Computed values

CaAs [P-62m], (0001) surface, ending in As over 3 Ca and, on the other side, ending in 2 As over 3 Ca | r²SCAN+rVV10 | avg. surface energy γs: 1.07 J/m² | mean tensile surface stress τ (in-plane average): -0.1 N/m
IrAs1.5P1.5 [Im-3], random solid solution | HSE06 | computed smallest valence-to-conduction band separation at the same k-point: 1.23 eV | computed band gap bowing parameter: 0.08 eV
chalcopyrite MgSiP2 [I-42d], O on P's site | r²SCAN with HSE06 band edges | (+/0) donor level above the valence band: 0.97 eV | (+/0) donor level below the conduction band: 1.03 eV | (0/−) acceptor level above the valence band: 1.67 eV | (0/−) acceptor level below the conduction band: 0.33 eV
Zn2TaN3 [Cmc2_1], W-for-Ta substitution (W_Ta) | HSE06 | (+/0) donor level above the valence band: 2.79 eV | (+/0) donor level below the conduction band: 0.71 eV | (0/−) acceptor level above the valence band: 3.04 eV | (0/−) acceptor level below the conduction band: 0.45 eV
Ba2IrO4 [I4_1/acd], (103) surface, terminated by BaO2 over Ir | r2SCAN | work function φ: 3.20 eV
Sr2(O2)F2 [C2/m], (11-1) surface, terminated by F over O | r2SCAN | specific surface energy: 0.49 J/m²
alpha-quartz SiO2 [P3221], C on O's site next to interstitial Li | HSE06 | binding energy Eb (C_O′ + Li_i• -> (C_O–Li_i)×, energy cost of separating the pair): 1.70 eV | binding energy Eb (C_O′′ + Li_i• -> (C_O–Li_i)′, energy cost of separating the pair): 3.05 eV
Cu2TiTe3 [C2/m], Cu on the Ti site (Cu_Ti), at the chemical potential limit most favorable to the defect | r²SCAN with HSE06 band edges (remark: further charges may be stable) | E_form at the VBM (q = -2): 1.25 eV | E_form at the VBM (q = -3): 1.71 eV
β-Ga2O3 [C2/m], Hf on Ga's site next to Sn on Ga's site | HSE06 (remark: at or just beyond a band edge in HSE06) | (2+/0) transition level above the valence band: 4.31 eV | (2+/0) transition level below the conduction band: -0.12 eV
Ba2ZnO3 [C2/c], N-for-O substitution (N_O), 4e site at (0, 0.41, 0.25), most favorable growth conditions for the defect | r²SCAN with HSE06 band edges | defect formation enthalpy with the Fermi energy at midgap: 2.08 eV
Sr3In2Ge [Cmcm], (021) surface, terminated by Sr over SrGe and In | r2SCAN | specific surface energy: 0.70 J/m²
Sr0.2Ca1.8CuO3 [Immm], random solid solution | HSE06 | computed band-gap energy: 3.27 eV
AuOF [R-3], S-for-F substitution (S_F) | r²SCAN with HSE06 band edges | (+/0) donor level above the valence band: 1.34 eV | (+/0) donor level below the conduction band: 1.88 eV | (0/−) acceptor level above the valence band: 3.07 eV | (0/−) acceptor level below the conduction band: 0.16 eV
Ba2DyNbO6 [Fm-3m], (110) surface, ending in 2 O over Ba2DyNbO2, from the bulk band edges | r2SCAN (remark: 4f levels left out) | ionisation energy: 5.92 eV
MgWO4 [C2/c] | r²SCAN+rVV10 | E_exf per unit area: 26.1 meV Å⁻² | exfoliation energy: 51 meV atom⁻¹ | IE (monolayer): 8.76 eV | monolayer EA: 4.12 eV
Y6SeO12 [R-3], O interstitial (O_i) | HSE06 | (+/0) donor level above the valence band: 0.62 eV | (+/0) donor level below the conduction band: 3.29 eV | (0/2−) transition level above the valence band: 2.22 eV | (0/2−) transition level below the conduction band: 1.70 eV
Rb5LiO2Te [P4/mmm], O-site vacancy (V_O) | r²SCAN+rVV10 with HSE06 band edges (remark: further charges may be stable) | emission FWHM at 300 K for hole capture in charge state 0: 0.32 eV
Sb2Te2S [R-3m], Sn on Sb's site | r²SCAN+rVV10 with HSE06 band edges | (0/−) acceptor level above the valence band: 0.00 eV | (0/−) acceptor level below the conduction band: 0.46 eV
Zr6PtSb2 [P-62m], (10-10) surface, terminated by Zr over Sb | r2SCAN | vertical relaxation of surface zirconium (negative towards the centre of the slab): -0.34 Å
MgPd2PtO6 [Cmmm], Al-for-Mg substitution (Al_Mg), assuming phase equilibrium with the bulk decomposition products | r²SCAN with HSE06 band edges | E_form at the VBM (q = +1): 1.75 eV | E_form at the VBM (q = 0): 2.22 eV
Sr2NBr [R-3m], (0001) surface, ending in half a plane of Br over Sr, from the bulk band edges | r2SCAN | ionisation energy: 5.27 eV
Li5ReO6 [C2/m], Mo-for-Re substitution (Mo_Re) | r²SCAN with HSE06 band edges | PL FWHM (300 K, electron capture, initial charge 0): 0.75 eV
Ca5Ga2As6 [Pbam] | r2SCAN | computed smallest valence-to-conduction band separation at the same k-point: 0.38 eV
La3P2Te [P-3m1], (0001) surface, terminated by a half-occupied layer of Te over La | r²SCAN+rVV10 | isotropic surface stress f (tensile positive): 0.3 N/m